First-principles data

intermetallic SrAg4In8 (space group C2/m), neutral H_i, calculated in a cell of 26 atoms
functional: optB88-vdW
DOS near EF (about ±0.4 eV): 0.323 states/eV per atom

intermetallic La5IrGa2 (space group Pbam), neutral V_La (next to 2 Ir), calculated in a cell of 32 atoms
functional: r2SCAN+D3(BJ)
DOS near EF (about ±0.4 eV): 0.934 states/eV per atom

V4SO7 (space group Imm2), two solute atoms near each other
functional: r2SCAN
DOS near EF (about ±0.4 eV): 0.357 states/eV per atom
spin polarization P close to the Fermi level: 86.59 %
cell spin magnetic moment: 6.003 μ_B
largest on-site spin moment: 1.642 μ_B
energy change ΔE on forming the pair from isolated defects: 1.224 eV

BaMgAgAl (space group R3m)
functional: r2SCAN
DOS near EF (about ±0.4 eV): 0.594 states/eV per atom

intermetallic Ti2NiAl (space group I4/mmm), neutral V_Al, calculated in a cell of 32 atoms
functional: PBEsol
remark: doubtful: it relaxed to a cell whose proportions differ from the given one's by over 8%
DOS near EF (about ±0.4 eV): 1.079 states/eV per atom

intermetallic Zr3Ti2Pt3 (space group P6_3/mcm), neutral Zr_i, calculated in a cell of 32 atoms
functional: HSE06
DOS near EF (about ±0.4 eV): 0.680 states/eV per atom

D022 InPd3, As_In, 1 of 8 replaced
functional: HISS
DOS near EF (about ±0.4 eV): 0.246 states/eV per atom

SrNi4Cu8 (space group C2/m), Zn substituting for Ni, 1 in 8
functional: HSE12s
DOS near EF (about ±0.4 eV): 0.301 states/eV per atom

potassium thallium gold telluride (KTlAu2Te2) (space group P-3m1)
functional: optB88-vdW
DOS near EF (about ±0.4 eV): 0.057 states/eV per atom

Y3Sb2S (space group P-3m1), Ge_Sb, 1 of 8 replaced
functional: r2SCAN
DOS near EF (about ±0.4 eV): 0.248 states/eV per atom

molybdenum vanadium selenide (MoV3Se8) (space group Pm), neutral v_V (site 1 of 3), calculated in a cell of 24 atoms
functional: HSE06
DOS near EF (about ±0.4 eV): 0.125 states/eV per atom
spin polarization P close to the Fermi level: 12.14 %
cell spin magnetic moment: 2.686 μ_B
largest on-site spin moment: 1.346 μ_B

intermetallic Ba2PdZn3Ga4 (space group P-4m2), neutral V_Ga (site 1 of 3), calculated in a cell of 30 atoms
functional: HSE06
DOS near EF (about ±0.4 eV): 0.395 states/eV per atom

intermetallic W2NiIr3Co2 (space group Pm)
functional: r2SCAN
remark: doubtful: the cells may be in different spin or electronic states, so their differences needn't come from the stated change
DOS near EF (about ±0.4 eV): 0.740 states/eV per atom
excess enthalpy over a mechanical mixture of Ama2 WIr2Co and Ama2 WNi2Co: 40.35 meV atom⁻¹

intermetallic Cu7Zn2 (space group P-62m), neutral Zn_Cu (13-fold site), calculated in a cell of 27 atoms
functional: PBEsol
DOS near EF (about ±0.4 eV): 0.291 states/eV per atom

intermetallic TiMo7 (space group P4/mmm), neutral V_Mo (site 3 of 4), calculated in a cell of 32 atoms
functional: PBEsol
DOS near EF (about ±0.4 eV): 0.711 states/eV per atom

YRh4CuGa2 (space group P4/mmm)
functional: PBEsol
DOS near EF (about ±0.4 eV): 0.516 states/eV per atom

intermetallic Nb4NiGa (space group P4/mcc), neutral V_Ga, calculated in a cell of 24 atoms
functional: PBEsol
DOS near EF (about ±0.4 eV): 1.037 states/eV per atom

intermetallic TaRu2RhAl2 (space group P4mm), neutral V_Al (next to 5 Al, 4 Rh, 4 Ru and 1 Ta), calculated in a cell of 48 atoms
functional: PBEsol
DOS near EF (about ±0.4 eV): 0.623 states/eV per atom

Sc6BSe5 (space group C2/m)
functional: PBEsol
DOS near EF (about ±0.4 eV): 0.421 states/eV per atom

scandium phosphide (Sc3P2) (space group Pnma)
functional: HSE06
DOS near EF (about ±0.4 eV): 0.464 states/eV per atom

chromium selenide (Cr3Se4) (space group P-1), neutral V_Se (4-fold site), calculated in a cell of 28 atoms
functional: HSE06
DOS near EF (about ±0.4 eV): 0.104 states/eV per atom
cell spin magnetic moment: 0.000 μ_B
largest on-site spin moment: 3.327 μ_B

intermetallic Co3Ni4Cu (space group P2/m), neutral C_i, calculated in a cell of 32 atoms
functional: r2SCAN+rVV10
DOS near EF (about ±0.4 eV): 0.946 states/eV per atom
spin polarization P close to the Fermi level: -69.04 %
cell spin magnetic moment: 30.9 μ_B
largest on-site spin moment: 1.988 μ_B

intermetallic TiRuFeAl (space group F-43m)
functional: MS-PBEl
DOS near EF (about ±0.4 eV): 0.952 states/eV per atom
spin polarization P close to the Fermi level: -46.78 %
largest on-site spin moment: 0.827 μ_B

intermetallic FePdNi6 (space group P-6m2), neutral V_Ni (site 2 of 2), calculated in a cell of 24 atoms
functional: HSE06
remark: doubtful: the cells may be in different spin or electronic states, so their differences needn't come from the stated change
DOS near EF (about ±0.4 eV): 0.287 states/eV per atom
spin polarization P close to the Fermi level: -33.60 %
cell spin magnetic moment: 25.31 μ_B